First-principles data

formula	space group	theory	result
Au$_4$Sn$_2$GeBi	#139	r2SCAN	bare conduction-electron plasma energy E$_p$ 8.63 eV; smallest eigenvalue of the unscreened plasma frequency tensor 8.56 eV; energy of the lowest plasmon mode 10.09 eV; quasi-static Q$_{LSPR}$ (−ε$_1$/ε$_2$) at 633 nm 1.2; percentage of solar radiation absorbed by an opaque slab 15 %; T$_{vis}$ of a 10 nm film 15 %
CaZnSbH	#156	r2SCAN	mean Bader basin volume V$_{Bader}$ of Ca 14.7 Å³; mean Bader basin volume V$_{Bader}$ of Zn 16.3 Å³; mean Bader basin volume V$_{Bader}$ of Sb 38.0 Å³; mean Bader basin volume V$_{Bader}$ of H 9.3 Å³